When hexagonal dilithium peroxide(10-10) is calculated with r2SCAN+rVV10, the surface energy per unit area is 0.85 J m-2.
When ZrV3C in Pnma is calculated with r²SCAN, the ΔEf is -0.32 eV/atom.
We ran r²SCAN on Cu3TiSe4 in P-43m and found that its average voltage vs. Li down to 0.05 V is 1.56 V, its capacity for lithium uptake on discharge to 0.05 V is 387 mAh/g and its volume change on Li uptake down to 0.05 V is 49 %.
We ran r²SCAN on calcium metavanadate in C2/m and found that its ΔEf is -2.82 eV/atom. As measured, it has a formation enthalpy of -2330 kJ/mol (298 K).
We ran r²SCAN on ZnF2 in Pbcn and found that its net magnetic moment μ is 0.00 Bohr magnetons per atom.
We ran AFQMC on cohesion (against r2SCAN) on Rb2KAsBr6 in Fm-3m and found that its AFQMC correction to the cohesive energy is 0.07 eV/atom.
When Ca4Mo3O10 in I4/mmm is calculated with r²SCAN, the ΔEf is -2.60 eV/atom.
When Mn2AlGe in I4mm is calculated with r²SCAN, the shear modulus G is 60 GPa and the elastic modulus is 143 GPa.
When scheelite-type hafnium germanate is calculated with r2SCAN+rVV10, the net magnetic moment μ is 0.00 Bohr magnetons per atom.
When V6GeP(211) in Pm-3 is calculated with r²SCAN, the surface energy per unit area is 2.42 J m-2.
When TmMgZn in P-62m is calculated with r2SCAN+rVV10 (remark: 4f moments left out), the net magnetic moment μ is 0.00 Bohr magnetons per atom.
When γ-tritin tetranitride (compare: elements) is calculated with GGA-PBEsol, the volume V from the PBE functional revised for solids (PBEsol) is 13.20 A^3/atom and the PBEsol formation enthalpy ΔHf at 0 K is 0.087 eV/atom.